Computed values

According to r2SCAN, Ag1 In1 Mg1 Te3 (#8) (on the lattice of MgAgGaTe3) has a computed min. direct gap of 0.970 eV.
At the SG4 level, Ag3 P1 Se4 (#215) shows an E_f of 0.01 eV per atom.
At the LDA level, Lu3 Sb4 Sc1 (#221) (remark: doubtful) shows an optical extinction coefficient at a wavelength of 589 nm of 2.150.
At the r2SCAN level, MAX-phase Zr2InN shows a volume per atom of 17.5 Å³ per atom.
At the LDA level, C3Cl3N3 (C2/c) (at 2 GPa) shows a hole conductivity effective mass (directional harmonic mean) of 1.632 m_0.
According to mBEEF, Ba1 O4 Pb3 (#65) has a volume per atom of 18.8 Å³ per atom.
At the MACE-MPA-0 (machine-learned potential) level, Ga1 Hf1 Mn1 Pd1 (#216) (remark: without LO-TO splitting) shows a highest Γ-point phonon frequency of 159 cm^-1.
At the HSE06 level, I6 Mg1 Sn2 (#12) shows a computed energy band gap of 2.70 eV.
According to HSE06, Ag5 Zr1 (#123) (remark: doubtful: it includes the strain energy of another functional's geometry) has an E_f of 0.03 eV per atom.
At the HSE06 level, ordered HfSi0.5Ge0.5O4 (#119) shows a volume per atom of 11.1 Å³ per atom.
According to CAM-B3LYP, O2 Sr2 Te2 Zr1 (#139) has a computed min. direct gap of 4.300 eV and a median photon energy of the optical transitions of 8.875 eV.
According to rev-vdW-DF2, TiSn2S5Se (Cm) has an E_f of -0.73 eV per atom.
According to r2SCAN+D3(BJ), GeBiTe3 (P-31m) has a hole conductivity effective mass (directional harmonic mean) of 0.372 m_0.
According to HSE06+D3(BJ), C10H6Cl2AuI4N2 (#2) has a volume per atom of 17.4 Å³ per atom.
At the mBEEF level, MoAl4 (I4/m) shows an electronic density of states near the Fermi level (within about 0.2 eV) of 0.481 states/eV per atom.
At the vdW-DF level, Br6 Sn1 Ti1 (#12) (on the lattice of SnZrBr6) shows a computed energy band gap of 1.08 eV.